NbRuN₂Br₂ (space group P6̄m2) was studied in GGA-PBEsol, where its density of states within about 0.2 eV of the Fermi energy equals 0.621 states/eV per atom, its DOS spin polarization near EF equals -34.60 % and its maximum site-projected spin moment equals 2.605 μB.
HfIrSi (space group P6̄2m) was studied in r2SCAN meta-GGA, where its density of states within about 0.2 eV of the Fermi energy equals 0.404 states/eV per atom.
Within revPBE, Ge3Si2C (space group P3m1) (-0.5% biaxial strain in the (0001) plane) is found to have a density of states within about 0.2 eV of the Fermi energy of 0.080 states/eV per atom.
Within SCAN, Ta (space group Im3̄m) is found to have a density of states within about 0.2 eV of the Fermi energy of 1.293 states/eV per atom and an average Fermi velocity of 6.262 10⁵ m/s.